| compound | symmetry | case | method | E_vac − E_F [eV] |
|---|---|---|---|---|
| WAs | #109 | (110) surface plane, 7.1 Å thin film | DFT-LDA | 4.74 |